First-principles data

At the r2SCAN level, La₃Rh₄Al₇ (#12) shows a bare Drude plasma energy of 3.38 eV, a minimum unscreened plasma energy over polarizations of 2.23 eV, an energy of the lowest-lying plasmon of 14.36 eV, a Q_LSP (−ε′/ε″) at 633 nm of 0.29, a solar absorptivity of the opaque material of 38 % and a visible light transmission (VLT) through a 10 nm film of 24 %. According to r2SCAN, EuCo₂Ga₃ (#63) has a L* of 77, a CIE a* of -1, a color parameter b* of 5 and a C* (CIELAB color) of 5.